First-principles data

Calculations on AlClF₂ on Al-terminated RuAl(100) with detailed balance with unit sticking on RPBE//rev-vdW-DF2 (remark: the same calculation in rev-vdW-DF2 missed its lab check on binding energies) yield a log10 of the rate constant for desorption in s⁻¹ at 200 °C of -4.0, a log10 of the rate constant for desorption in s⁻¹ at 300 °C of -0.3 and a log10 of the rate constant for desorption in s⁻¹ at 400 °C of 2.3.

Calculations on NHNH/Rh(211) with detailed balance with unit sticking on RPBE//rev-vdW-DF2 (remark: the same calculation in rev-vdW-DF2 missed its lab check on binding energies) yield a log10 of the rate constant for desorption in s⁻¹ at 200 °C of 2.5, a log10 of the rate constant for desorption in s⁻¹ at 300 °C of 5.2 and a log10 of the rate constant for desorption in s⁻¹ at 400 °C of 7.0.

With detailed balance with unit sticking on rev-vdW-DF2, we obtain for BH₂N(C(CH₃)(NCH₃))(CH₃) on a (111)-oriented Cu surface (remark: this method missed its lab check on binding energies) a log10 of the rate constant for desorption in s⁻¹ at 200 °C of 7.1, a log10 of the rate constant for desorption in s⁻¹ at 300 °C of 9.2 and a log10 of the rate constant for desorption in s⁻¹ at 400 °C of 10.6.

Calculations on Al(N(CH₃)₂)Br₂* on Al-terminated γ-TiAl(110) with detailed balance with unit sticking on rev-vdW-DF2 (remark: this method missed its lab check on binding energies) yield a log10 of the rate constant for desorption in s⁻¹ at 200 °C of -7.6, a log10 of the rate constant for desorption in s⁻¹ at 300 °C of -3.1 and a log10 of the rate constant for desorption in s⁻¹ at 400 °C of 0.0.

With detailed balance with unit sticking on optB88-vdW//rev-vdW-DF2, we obtain for the SiI₃N(C(CH₃)(NCH(CH₃)₂))(CH(CH₃)₂) adsorbate on the Co/Si-terminated CoSi₂(110) slab (remark: the same calculation in rev-vdW-DF2 missed its lab check on binding energies; a lower, chelated state may have been missed) a log10 of the rate constant for desorption in s⁻¹ at 200 °C of 7.8, a log10 of the rate constant for desorption in s⁻¹ at 300 °C of 9.7 and a log10 of the rate constant for desorption in s⁻¹ at 400 °C of 11.0.

With detailed balance with unit sticking on optB88-vdW//rev-vdW-DF2, we obtain for Si₃H₈ adsorbed on the ScSi (010) face terminated by scandium and silicon (c axis shortest, b axis longest) (remark: the same calculation in rev-vdW-DF2 missed its lab check on binding energies; some starts fell apart, so it may be short-lived) a log10 of the rate constant for desorption in s⁻¹ at 200 °C of -4.3, a log10 of the rate constant for desorption in s⁻¹ at 300 °C of -0.1 and a log10 of the rate constant for desorption in s⁻¹ at 400 °C of 2.8.

With detailed balance with unit sticking on RPBE//rev-vdW-DF2, we obtain for TaBr₃ on Al-terminated Al₃Ta(110) (remark: the same calculation in rev-vdW-DF2 missed its lab check on binding energies) a log10 of the rate constant for desorption in s⁻¹ at 200 °C of -11.8, a log10 of the rate constant for desorption in s⁻¹ at 300 °C of -6.5 and a log10 of the rate constant for desorption in s⁻¹ at 400 °C of -2.9.

With detailed balance with unit sticking on r2SCAN+rVV10//rev-vdW-DF2, we obtain for HCl/Ru(0001) (remark: the same calculation in rev-vdW-DF2 missed its lab check on binding energies; some starts fell apart, so it may be short-lived) a log10 of the rate constant for desorption in s⁻¹ at 200 °C of 9.4, a log10 of the rate constant for desorption in s⁻¹ at 300 °C of 10.1 and a log10 of the rate constant for desorption in s⁻¹ at 400 °C of 10.6.

Calculations on cyclic CH(SiI₃)CHCHCHCH adsorbed on the Si-terminated TiSi(210) surface (lattice parameters b < c < a) with detailed balance with unit sticking on optB88-vdW//rev-vdW-DF2 (remark: the same calculation in rev-vdW-DF2 missed its lab check on binding energies) yield a log10 of the rate constant for desorption in s⁻¹ at 200 °C of -5.1, a log10 of the rate constant for desorption in s⁻¹ at 300 °C of -1.1 and a log10 of the rate constant for desorption in s⁻¹ at 400 °C of 1.7.

Calculations on Si2Cl6 adsorbed on Ni/Si-terminated NiSi(111) with detailed balance with unit sticking on r2SCAN+rVV10//rev-vdW-DF2 (remark: the same calculation in rev-vdW-DF2 missed its lab check on binding energies) yield a log10 of the rate constant for desorption in s⁻¹ at 200 °C of 11.5, a log10 of the rate constant for desorption in s⁻¹ at 300 °C of 12.3 and a log10 of the rate constant for desorption in s⁻¹ at 400 °C of 12.9.

Calculations on cyclo[CH₂CH₂CH₂CHCH] adsorbate on the Ru/Si-terminated (110) facet of RuSi (CsCl type) with detailed balance with unit sticking on r2SCAN+rVV10//rev-vdW-DF2 (remark: the same calculation in rev-vdW-DF2 missed its lab check on binding energies) yield a log10 of the rate constant for desorption in s⁻¹ at 200 °C of 5.8, a log10 of the rate constant for desorption in s⁻¹ at 300 °C of 7.8 and a log10 of the rate constant for desorption in s⁻¹ at 400 °C of 9.3.

Calculations on CH₃NC(CH₃)NCH₂/Ni(111) with detailed balance with unit sticking on RPBE//rev-vdW-DF2 (remark: the same calculation in rev-vdW-DF2 missed its lab check on binding energies) yield a log10 of the rate constant for desorption in s⁻¹ at 200 °C of 8.7, a log10 of the rate constant for desorption in s⁻¹ at 300 °C of 10.4 and a log10 of the rate constant for desorption in s⁻¹ at 400 °C of 11.6.

Calculations on adsorbed atomic I on Si-terminated NbSi₂(10-12) with detailed balance with unit sticking on optB88-vdW//rev-vdW-DF2 (remark: the same calculation in rev-vdW-DF2 missed its lab check on binding energies) yield a log10 of the rate constant for desorption in s⁻¹ at 200 °C of -15.0, a log10 of the rate constant for desorption in s⁻¹ at 300 °C of -9.9 and a log10 of the rate constant for desorption in s⁻¹ at 400 °C of -6.4.

With detailed balance with unit sticking on rev-vdW-DF2, we obtain for SiH₄ on (110)-oriented tetragonal MoSi₂ with a mixed Mo/Si terminating layer (remark: this method missed its lab check on binding energies) a log10 of the rate constant for desorption in s⁻¹ at 200 °C of 1.9, a log10 of the rate constant for desorption in s⁻¹ at 300 °C of 4.3 and a log10 of the rate constant for desorption in s⁻¹ at 400 °C of 5.9.

Calculations on AlI/Mo(111) with detailed balance with unit sticking on optB88-vdW//rev-vdW-DF2 (remark: the same calculation in rev-vdW-DF2 missed its lab check on binding energies) yield a log10 of the rate constant for desorption in s⁻¹ at 200 °C of -22.5, a log10 of the rate constant for desorption in s⁻¹ at 300 °C of -15.8 and a log10 of the rate constant for desorption in s⁻¹ at 400 °C of -11.1.

With detailed balance with unit sticking on RPBE//rev-vdW-DF2, we obtain for MoO₂Br on Si-terminated Mo₃Si(110) (remark: the same calculation in rev-vdW-DF2 missed its lab check on binding energies) a log10 of the rate constant for desorption in s⁻¹ at 200 °C of -10.6, a log10 of the rate constant for desorption in s⁻¹ at 300 °C of -5.4 and a log10 of the rate constant for desorption in s⁻¹ at 400 °C of -1.8.

Calculations on atomic F adsorbed on Si/Ti-terminated C54-TiSi2(131) (axes a < b < c) with detailed balance with unit sticking on r2SCAN+rVV10//rev-vdW-DF2 (remark: the same calculation in rev-vdW-DF2 missed its lab check on binding energies) yield a log10 of the rate constant for desorption in s⁻¹ at 200 °C of -46.3, a log10 of the rate constant for desorption in s⁻¹ at 300 °C of -35.7 and a log10 of the rate constant for desorption in s⁻¹ at 400 °C of -28.3.

With detailed balance with unit sticking on optB88-vdW//rev-vdW-DF2, we obtain for MoOBr4 adsorbed on Mo/N-terminated β-Mo2N(001) (remark: the same calculation in rev-vdW-DF2 missed its lab check on binding energies) a log10 of the rate constant for desorption in s⁻¹ at 200 °C of -49.9, a log10 of the rate constant for desorption in s⁻¹ at 300 °C of -38.1 and a log10 of the rate constant for desorption in s⁻¹ at 400 °C of -29.8.

With detailed balance with unit sticking on rev-vdW-DF2, we obtain for CF₂O/Co(0001) (remark: this method missed its lab check on binding energies) a log10 of the rate constant for desorption in s⁻¹ at 200 °C of 11.8, a log10 of the rate constant for desorption in s⁻¹ at 300 °C of 12.7 and a log10 of the rate constant for desorption in s⁻¹ at 400 °C of 13.2.

Calculations on AlF₃/W(110) with detailed balance with unit sticking on optB88-vdW//rev-vdW-DF2 (remark: the same calculation in rev-vdW-DF2 missed its lab check on binding energies) yield a log10 of the rate constant for desorption in s⁻¹ at 200 °C of -4.1, a log10 of the rate constant for desorption in s⁻¹ at 300 °C of -0.5 and a log10 of the rate constant for desorption in s⁻¹ at 400 °C of 1.9.

With detailed balance with unit sticking on optB88-vdW//rev-vdW-DF2, we obtain for Hacac adsorbed on Ir(211) (Hacac: acetylacetone (enol)) (remark: the same calculation in rev-vdW-DF2 missed its lab check on binding energies) a log10 of the rate constant for desorption in s⁻¹ at 200 °C of -4.5, a log10 of the rate constant for desorption in s⁻¹ at 300 °C of -0.5 and a log10 of the rate constant for desorption in s⁻¹ at 400 °C of 2.4.

With detailed balance with unit sticking on RPBE//rev-vdW-DF2, we obtain for Al(N(CH₃)₂)F₂ adsorbed on Al/Ni-terminated NiAl(110) (remark: the same calculation in rev-vdW-DF2 missed its lab check on binding energies) a log10 of the rate constant for desorption in s⁻¹ at 200 °C of 7.0, a log10 of the rate constant for desorption in s⁻¹ at 300 °C of 9.0 and a log10 of the rate constant for desorption in s⁻¹ at 400 °C of 10.3.

With detailed balance with unit sticking on r2SCAN+rVV10//rev-vdW-DF2, we obtain for SiH₃N(CH₃)₂ adsorbed on the Si-terminated (112) surface of tetragonal WSi₂ (remark: the same calculation in rev-vdW-DF2 missed its lab check on binding energies) a log10 of the rate constant for desorption in s⁻¹ at 200 °C of 3.8, a log10 of the rate constant for desorption in s⁻¹ at 300 °C of 6.2 and a log10 of the rate constant for desorption in s⁻¹ at 400 °C of 7.9.

With detailed balance with unit sticking on r2SCAN+rVV10//rev-vdW-DF2, we obtain for Al(CH₃CH(CH₃)O)Cl₂ adsorbed at the (110) face of Al₃Ti with Al termination (remark: the same calculation in rev-vdW-DF2 missed its lab check on binding energies) a log10 of the rate constant for desorption in s⁻¹ at 200 °C of -11.1, a log10 of the rate constant for desorption in s⁻¹ at 300 °C of -6.0 and a log10 of the rate constant for desorption in s⁻¹ at 400 °C of -2.5.

Calculations on cyclo[CH2CH2CH2CH2CHCH] adsorbed on Si-terminated Mo5Si3(110) with detailed balance with unit sticking on rev-vdW-DF2 (remark: this method missed its lab check on binding energies) yield a log10 of the rate constant for desorption in s⁻¹ at 200 °C of 3.2, a log10 of the rate constant for desorption in s⁻¹ at 300 °C of 5.7 and a log10 of the rate constant for desorption in s⁻¹ at 400 °C of 7.5.

Calculations on O2 adsorbed on Al/Sc-terminated Al3Sc(111) with detailed balance with unit sticking on rev-vdW-DF2 (remark: this method missed its lab check on binding energies; some starts fell apart, so it may be short-lived) yield a log10 of the rate constant for desorption in s⁻¹ at 200 °C of -22.6, a log10 of the rate constant for desorption in s⁻¹ at 300 °C of -15.9 and a log10 of the rate constant for desorption in s⁻¹ at 400 °C of -11.1.

Calculations on AlH₂Cl adsorbed on the Al/Co-terminated CoAl(110) surface with detailed balance with unit sticking on optB88-vdW//rev-vdW-DF2 (remark: the same calculation in rev-vdW-DF2 missed its lab check on binding energies) yield a log10 of the rate constant for desorption in s⁻¹ at 200 °C of -18.9, a log10 of the rate constant for desorption in s⁻¹ at 300 °C of -12.9 and a log10 of the rate constant for desorption in s⁻¹ at 400 °C of -8.7.

Calculations on SiH4 adsorbed on Si-terminated PtSi(011) (axes b < a < c) with detailed balance with unit sticking on optB88-vdW//rev-vdW-DF2 (remark: the same calculation in rev-vdW-DF2 missed its lab check on binding energies) yield a log10 of the rate constant for desorption in s⁻¹ at 200 °C of 11.1, a log10 of the rate constant for desorption in s⁻¹ at 300 °C of 11.4 and a log10 of the rate constant for desorption in s⁻¹ at 400 °C of 11.6.